| formula | space group | theory | cell length a [Å] | lattice constant b [Å] | c-axis lattice parameter [Å] | D_calc [g/cm^3] | mean nearest-neighbour distance [Å] | observed |
|---|---|---|---|---|---|---|---|---|
| orthorhombic ordered VMo0.75W0.25 | Fmmm, No. 69 | r2SCAN meta-GGA | 6.154 | 8.466 | 8.874 | 9.703 | 2.617 | - |
| orthorhombic Ag2S3Si | Cmc21, No. 36 | r2SCAN meta-GGA | 11.55 | 7.051 | 6.282 | 4.415 | 2.242 | Ag2S3Si (monoclinic, P21/c): density 4.3988 g/cm³ (calculated from X-ray cell) |